orthorhombic Sc3InBi2O4 [Amm2, orthorhombic] was studied in MACE-MPA-0 (machine-learned potential) (remark: doubtful: the cell and its end members may not have kept one structure), where its mixing enthalpy with respect to I4/mmm Sc2BiO2 and I4/mmm In2BiO2 equals 21.47 meV/atom.